r²SCAN+rVV10 gives a free-standing (100) film of 6 cation layers cut from polar orthorhombic (Pca21) Hf0.5Zr0.5O2 (polar axis c, Hf and Zr in alternate planes, with 1 H2O taken up on each face per 26 Å² cell) (remark: not checked against measurements; sensitive to the arrangement of H; the k-mesh can miss a band edge) an electron affinity E_vac − E_C (bulk E_C, surface with positive bound polarization charge) of 2.60 eV and an electron affinity E_vac − E_C (bulk E_C, surface with negative bound polarization charge) of 2.81 eV.

HSE06 on r²SCAN+rVV10 geometries predicts that an unsupported 6-cation-layer HfO2 (110) slab cleaved from the tetragonal P42/nmc phase (hkl in the 3.6 × 3.6 × 5.2 Å cell setting, NH-for-O substitution at 2 per 26 Å² on each face) (remark: not checked against measurements; it may have no barrier to the lower form; sensitive to the arrangement of H; only metastable; the k-mesh can miss a band edge) has an electron affinity (EA) based on the bulk conduction band edge, averaged over the top and bottom surfaces of 1.02 eV.